With r2SCAN ΔSCF on r2SCAN+rVV10 geometries, we obtain for a Cl atom (in Cl5Si2; bonded to Si; one of 5 alike) of the adsorbed product of the step O-H* + Si2Cl6 → O-Si(SiCl3)Cl2* + HCl (SiCl3 = trichlorosilyl) on α-cristobalite SiO2(101) with 4.9 single silanols per nm² (coverage 0.61 per nm²) (remark: not checked against measurements; the product may have lower forms) a core-level Cl 2p3/2 binding-energy shift (relative to Cl bonded to Si in gaseous Si2Cl6) of -0.42 eV, an initial-state part of the Cl 2p3/2 shift (relative to Cl bonded to Si in gaseous Si2Cl6) of 0.14 eV and a final-state (screening) part of the Cl 2p3/2 shift (relative to Cl bonded to Si in gaseous Si2Cl6) of -0.56 eV.